Computed values

cesium cadmium phosphate [P6₃], gap: HSE06, wavelength: 589, thickness: 500 / an independent-particle absorption spectrum (r2SCAN+rVV10, shifted to HSE06's gap) / Abbe coefficient: 57.0